Computed values

| Crystal | Symmetry | Case | Theory | Remark | Result |
|---|---|---|---|---|---|
| bare β-Si3N4(0001) | - | C atom (bonded to O and Mo; C-O 1.15 Å, C-Mo 1.98 Å; one of 3 alike) of intact adsorbed Mo(CO)6, coverage 0.67 per nm² | HSE06 ΔSCF on r2SCAN+rVV10 geometries | not checked against measurements; the surface is metastable, as it has a lower form; at best metastable, as a reacted form is lower | C 1s XPS chemical shift vs. C bonded to O and Mo in gaseous molybdenum hexacarbonyl -0.95 eV |
| cubic boron phosphide | - | niobium atom occupying a boron lattice site (Nb_B) | r2SCAN with HSE06 band edges | - | highest thermodynamically stable charge state 2 e; lowest stable charge state 0.00 e |
| polar orthorhombic (Pca21) HfO2 with La on 6.25% of the cation sites and compensating vacancies on 1.56% of the O sites | - | (111) film at -3% biaxial strain, one quasi-random Hf30La2O63 cell, uniform polarization reversal with the polar and spacer layers swapping roles | HSE06 on r2SCAN+rVV10 geometries | - | computed band-gap energy (at the transition state) 5.13 eV |
| GaAs | F-43m | Ga vacancy at the As core of the perfect 60° dislocation, Burgers vector 1/2⟨110⟩, line along ⟨110⟩, glide plane (111), core structure: glide set, with a 5/7 ring and a single period, one defect per 16.0 Å of line | r2SCAN | not checked against measurements | ε(+1/-1) − E_VBM in the bulk 0.19 eV; ε(-1/-2) − E_VBM in the bulk 0.30 eV; ε(-2/-3) − E_VBM in the bulk 0.53 eV |
| w-aluminum nitride | - | magnesium atom occupying an aluminum lattice site neighboring a hydrogen interstitial (Mg_Al–H_i), spin magnetic moments of 0 and 1 μB in charge states 0 and -1, respectively, metastable in charge state -1 | HISS | one charge is never the lowest (negative U); one vibration describes it poorly; such barriers missed their lab check, and real ones can be far lower | classical electron capture barrier at charge 0 from the configuration coordinate diagram 0.41 eV; ΔEb for hole capture, q = -1 (classical, from potential energy curves along the configuration coordinate) 0.55 eV |
| hexagonal gallium nitride | - | cobalt atom occupying a gallium lattice site (Co_Ga), charge state +2, free-carrier scattering neglected, directionally averaged | PBEsol (partly with r2SCAN force constants) + T-matrix and Boltzmann transport | the same calculation in r2SCAN missed its lab check on dopants that give free carriers; the defect's scattering is probably a little low; the change in the bonds probably reaches beyond the atoms calculated; from a small supercell, whose images affect the defect strongly | n_defect for a 10% reduction in κL at 300 K 1.4e+19 cm⁻³; n_defect for a 50% reduction in κL at 300 K 3.6e+20 cm⁻³ |
| Ni2Al3 | P-3m1 | interstitial F, under 1 bar of F2, if no compound forms | PBEsol on rescaled r2SCAN geometries | not checked against measurements; beyond the dilute limit, so only a formal value | log10 of the fluorine solubility (atoms per host atom) at 100 °C 28.0; log10 of the fluorine solubility (atoms per host atom) at 400 °C 13.8; log10 of the fluorine solubility (atoms per host atom) at 800 °C 7.3 |
| Cu2O | Pn-3m | Cl on O's site next to Cl on O's site, in its lowest form at each charge | r2SCAN | the supercell may bias an open shell's anisotropy; not checked against measurements | P_min (q = -1, EF at VBM), lowest principal value of the elastic dipole tensor Pij (P > 0 for expansion) -11.4 eV; P2 (principal elastic dipole components ordered P1 ≤ P2 ≤ P3, positive = expansive), q = -1, EF = E_VBM -7.5 eV; P1 in the -1 charge state for EF = Ev (elastic dipole principal values ordered P1 ≥ P2 ≥ P3, positive for dilatation of the crystal) -4.2 eV |
| alpha-quartz SiO2 | P3221 | Re on Si's site, charge +2, spin 1/2, about C2 symmetry, nucleus: Re with 4 O at 1.77 Å, part of the defect and with the most spin | DD-PBE0 on HSE06 geometries | transition-metal guests' couplings missed their lab check; the orbital term is left out, and may be large | anisotropic ¹⁸⁷Re hyperfine constant b (A∥ = a + 2b) 188 MHz |
| layered hexagonal AlN co-doped with 8.33 cat% In and 8.33 cat% La, held flat | - | no applied stress, one SQS realization with cell contents Al40In4La4N48 | r2SCAN+rVV10 | - | mean Al charge state from Bader partitioning, positive for electron loss 2.50 e; mean In charge state from Bader partitioning, positive for electron loss 1.63 e; mean La charge state from Bader partitioning, positive for electron loss 1.78 e; mean N charge state from Bader partitioning, positive for electron loss -2.37 e |
| Ru(CH2CHCH2)2(cod) adsorbed on Ru(0001) precovered with 1.9 CH2CHCH2 per nm² | - | 1.59 nm² cell, cod: 1,5-cyclooctadiene | r2SCAN+rVV10//rev-vdW-DF2 | the same calculation in rev-vdW-DF2 missed its lab check on clean surfaces | adsorption energy, with more negative values meaning stronger binding -1.61 eV |
| clean p(2×2)-reconstructed Si(100) surface with asymmetric (buckled) dimers after uptake of 3.4 S atoms/nm² | - | reaction H2S(g) → S(surface) + H2(g), A = 1.18 nm² per surface cell | r2SCAN+rVV10 | this method missed its lab check on metals; a rebuilt layer, which a real surface needn't reach | integral reaction energy at this coverage, averaged from zero coverage -1.65 eV |
| Ga-Zn-O in the amorphous phase (Ga:Zn at. ratio 5:1) | - | O atom (bonded to 3 Ga; 2.83 Å from the defect) at an O vacancy holding two H (charge +2; as one H on metal and a hydroxyl; the missing O was bonded to 3 Ga; nearest metals Ga at 1.8 Å, Ga at 1.8 Å, Ga at 2.5 Å, Ga at 3.3 Å and Ga at 3.4 Å) | r2SCAN | such values missed their lab check; a learned potential made the glass | electric quadrupole coupling constant C_Q of the O-17 nucleus 6.34 MHz; electric field gradient asymmetry parameter 0.14 |
| amorphous In-Zn oxide (In:Zn = 2:1) | - | In atom (bonded to 6 O; 3.76 Å from the defect) at an O vacancy holding one H (charge +1; as H on metal; the missing O was bonded to 3 In; nearest metals In at 2.1 Å, In at 2.2 Å, In at 2.5 Å, Zn at 3.1 Å and Zn at 3.1 Å) | r2SCAN | such values missed their lab check, which had only other elements; a learned potential made the glass | ¹¹⁵In C_Q 203 MHz; electric field gradient asymmetry parameter 0.20 |
| Si0.5Ge0.5(100)-(2×1) with its dimer atoms each bearing one Cl | - | etch step (*Ge)2SiCl2 + Cl(g) → (*Ge)SiCl3 + *Ge• (Cl• breaking the Si-Ge back bond, from the Si side; once the site has reacted with 1 Cl2), initial bond lengths at one Si site: Si–Cl 2.03 and 2.09 Å, Si–Ge 2.37 and 2.43 Å, cell area 1.22 nm² | RPBE//r2SCAN+rVV10 | not checked against measurements; includes the strain of a crowded layer; one random arrangement of the alloy; the path was followed in a higher electronic state; without the halogen atom's spin-orbit coupling | ΔE_rxn (separated reactants → product) -2.13 eV |
| RhAl (rhodium aluminide) | Pm-3m | manganese atom occupying a rhodium lattice site (Mn_Rh), element-rich limits at μi = μi(pure element) or where a vacancy formation energy reaches zero, other compounds neglected | RPBE on r2SCAN geometries | not checked against measurements | solution energy of Mn under Rh-rich conditions, relative to bulk Mn 1.32 eV; solution energy of Mn under Al-rich conditions, relative to bulk Mn -0.26 eV |
| glassy SrTiO3 | - | reaction Ti-O + NH3 → Ti-NH2 + H-O of one molecule with one Ti-O bond, final (product) state at a representative Ti–O bond (1.83 Å), attacked Ti environment 5 O, leaving O environment 2 Ti + 2 Sr at 90°, 94° and 129° to the bond | r2SCAN+rVV10 | a learned potential made the glass; other bonds change too; the attacked bond doesn't fully break | leaving-group distance d(Ti–O_lg) at the attacked Ti 2.17 Å; distance between the attacked Ti and the N of the molecule 1.99 Å; separation between the incoming molecule's N and the transferred H 3.59 Å; O(leaving)–H(transferred) distance 1.01 Å |
| monoclinic gallium(III) oxide | - | indium atom occupying a gallium lattice site neighboring a magnesium atom occupying a gallium lattice site (In_Ga–Mg_Ga), charge +1, spin 1, on the Ga site with 6 O at a mean 2.00 Å and the Ga site with 6 O at a mean 2.00 Å, about C1 symmetry, nucleus: Mg with 6 O at 1.96 to 2.15 Å, part of the defect, 2.15 Å from the atom with the most spin | HSE06 | the isotropic part lacks core polarization | isotropic HFCC of magnesium-25 2.01 MHz; ²⁵Mg axial hyperfine parameter b (A∥ = a + 2b) 0.14 MHz |
| the gas-phase ligand exchange MoHCp(CO)3 + AlCl3 → MoCpCl(CO)3 + AlHCl2 | - | - | ωB97X-D3(BJ) | - | molar activation entropy from infinitely separated reactants along the singlet reaction path at 1 bar and 298 K -166.7 J/(mol K); zero-point energy of the singlet transition state relative to the separated reactants 0.4 kJ mol⁻¹ |
| the reaction BH2N(C(CH3)(NCH(CH3)2))(CH(CH3)2)* → iPr-amd* + BH2* on Cu(111) | - | iPr-amd: N,N'-diisopropylacetamidinate | harmonic transition-state theory on rev-vdW-DF2 | this method missed its lab check on barriers; a lower, chelated state may have been missed | log10 of the forward rate constant in s⁻¹ at 200 °C 1.0; log10 of the forward rate constant in s⁻¹ at 300 °C 3.1; log10 of the forward rate constant in s⁻¹ at 400 °C 4.6 |
| glassy HfO2 | - | reaction Hf-O + H2S → Hf-SH + H-O of one molecule with one Hf-O bond, at the bond with the most stable TS found | rev-vdW-DF2 on r2SCAN+rVV10 geometries | barely checked against measurements; a learned potential made the glass; probably about 0.2 eV too low, to judge by coupled cluster on molecules; the search is unsure in glasses with a metal; the molecule may have easier ways to react; the attacked bond doesn't fully break; a higher saddle may lie on the way | barrier height from the molecule's lowest-energy configuration adjacent to the bond 0.90 eV |
| interstitial Cl near the a-HfO2/a-In3GaZn2O8 interface | - | 0.3 Å inward from interface 2 in amorphous In3GaZn2O8, bonded to 1 O + 1 Zn at q = +1 and to 2 Hf + 1 Zn at q = -1 | r2SCAN | one site in one model; shallow levels aren't counted; includes a wider rearrangement of the stack; the defect moves or rebonds away from this site | energetically favored charge state with the Fermi level at the top of the valence band of amorphous In3GaZn2O8 1 e; stable defect charge for the Fermi level at the bottom of the conduction band of amorphous In3GaZn2O8 -1 e |
| N vacancy near the interface of SiO2 on Si3N4 (model 2) | - | 3-coordinated site (all Si) in amorphous Si3N4, 2.2 Å away from interface 2 | TASK | one site in one model; one charge is only metastable; the glass itself may hold the carrier; not converged with the cell's size; the same calculation in HSE06 missed its lab check | thermodynamic charge-state transition energy (+2/+1) measured from the valence band top of amorphous Si3N4 -0.18 eV |
| gaseous NiOCl2 | - | - | ωB97M-V//ωB97X-D3(BJ) | - | 2S + 1 of the lowest-energy spin state 5 |
| amorphous mixed oxide of indium, gallium and zinc in the atomic proportions 3:2:1 | - | O atom (neighbours In at 2.05 Å (which has 4 O), In at 2.11 Å (6 O), In at 2.28 Å (6 O)), melt-quench model no. 5, without defects, 1 eV smearing, energy calibration from the experimental ZnO peak position | LAK with a full core hole on r2SCAN geometries | not checked against measurements; a learned potential made the glass | oxygen K-edge photoabsorption cross section at peak 1 of 3 1.29 Mb; σ_peak (O K-edge, 2nd of 3 peaks) 0.58 Mb; O K-edge XANES peak cross-section (peak 3 of 3) 0.62 Mb |
| AlAs:Si (F-43m, [Si] = 1.4×10²¹ cm⁻³, 6.25% of the Al sublattice) | - | neutral dopants arranged periodically, fixed undoped r2SCAN cell, without spin-orbit interaction | r2SCAN | not checked against measurements | EF − EC (undoped host with the same number of electrons in jellium) 0.490 eV |
| gas-phase reaction WCl5 + Si(OSiH3)3 → WCl4 + SiCl(OSiH3)3 | - | second reactant: a molecular model of an E′ centre, which is a threefold Si with an unpaired electron; surface modeled: silica | ωB97X-D3(BJ) | - | ΔSr(T = 298 K, P = 1 bar) -8.5 J/(mol K); zero-point energy correction to the reaction enthalpy 3.0 kJ mol⁻¹ |
| F-modified Mo(110) (7.2 F nm⁻² added to the bare surface) | - | recoil ejection of MoF from the surface, single trajectory, E_recoil = 9.206 eV, whole-group kick of MoF (shared ligands counted) outward along the normal, 10 Mo-Mo + 1 Mo-F + 2 F-Mo anchoring bonds, Mo depth 1.40 Å below the highest atom, 0.84 nm² cell at 0 K | r2SCAN molecular dynamics | - | sphere-integrated magnetic moment on the MoF fragment after 14.59 fs 0.00 μB; sphere-integrated magnetic moment on the MoF fragment after 30.01 fs 2.13 μB; sphere-integrated magnetic moment on the MoF fragment after 47.19 fs 2.94 μB; sphere-integrated magnetic moment on the MoF fragment after 65.82 fs 3.48 μB; sphere-integrated magnetic moment on the MoF fragment after 90.7 fs 3.78 μB; sphere-integrated magnetic moment on the MoF fragment after 120.12 fs 3.67 μB |
| GaAlSb2 | P-4m2 | Cd on Al's site, an ordered alloy | DD-RSH-CAM | - | nearest-neighbour Cd–Sb distance, charge state 0 2.76 Å; Cd off-site displacement, q = 0 0.01 Å; nearest-neighbour Cd–Sb distance, charge state -1 2.77 Å; Cd off-site displacement, q = -1 0.01 Å |
| an α-In2Se3-type monolayer of AlInTe3 (Te-Al-Te-In-Te from the bottom) | - | the polar form is the one with its fourfold metal below, uniform polarization reversal at fixed lattice, starting with the fourfold metal below and sixfold above, s is the path length over all atoms | r2SCAN+rVV10 | not checked against measurements | height of the central anion above the average metal height at s = 5.06 Å -0.55 Å |
| amorphous In-Ga-Zn oxide (In:Ga:Zn = 1:1:4) | - | O atom (bonded to 4 Zn at 1.96 to 2.13 Å), defect-free, quenched sample 5 | LAK on r2SCAN geometries | such values missed their lab check; a learned potential made the glass | electric quadrupole coupling constant C_Q of the O-17 nucleus 3.26 MHz |
| HfZrO4 | Pc | F on O's site next to Sc on Hf's site, an ordered alloy, in its lowest form at each charge | HSE06 | not checked against measurements | E(0/-) - E_VBM 5.48 eV; pressure derivative of the (0/-1) level position above the valence-band maximum 16 meV/GPa; d[EC − ε(0/-1)]/dP -5 meV/GPa |